First-principles data

## BaAl4 (I4/mmm)
DFT (PBEsol) results
remark: without LO-TO splitting
highest zone-center phonon: 342 cm-1

## monoclinic Ag2Te2Se (C2/m)
optB88-vdW results
remark: without LO-TO splitting
highest zone-center phonon: 166 cm-1

## ScCuSn (P63mc)
r2SCAN meta-GGA results
remark: without LO-TO splitting
highest zone-center phonon: 252 cm-1

## rhombohedral TiSiC2 (R3m)
PET-OMAD-S (machine-learned potential) results
remark: without LO-TO splitting
highest zone-center phonon: 745 cm-1

## trigonal CsKAsF6 (P3m1)
HSE06 hybrid DFT results
remark: without LO-TO splitting
highest zone-center phonon: 521 cm-1

## orthorhombic ordered Rb0.5Li0.5NaSe0.5S0.5 (Imm2)
HSE06 hybrid DFT results
remark: without LO-TO splitting
highest zone-center phonon: 372 cm-1

## trigonal CuPd2In3 (P-3m1)
r2SCAN meta-GGA results
remark: without LO-TO splitting
highest zone-center phonon: 157 cm-1

## B20 PtAl, +3.6% uniaxial strain along [111], other dimensions held
r2SCAN meta-GGA results
remark: without LO-TO splitting
highest zone-center phonon: 320 cm-1